DFT results

Calculations on the reaction Si-N + H2S → Si-SH + H-N of one molecule with one Si-N bond in non-crystalline Si₂N₂O (with the molecule beside the bond before reaction, for one typical 1.75 Å Si–N bond, attacked Si bonded to 1 O and 3 N, leaving N to 3 Si at 87° and 134° to the bond) with r²SCAN+rVV10 (remark: a learned potential made the glass) yield a d(Si–N) between the attacked and leaving atoms of 1.75 Å, a distance from the molecule-derived S to the attacked Si site of 4.59 Å, a distance between the attacking molecule's sulfur and the transferring hydrogen of 1.34 Å and a d(N_leaving–H_transferred) of 5.38 Å.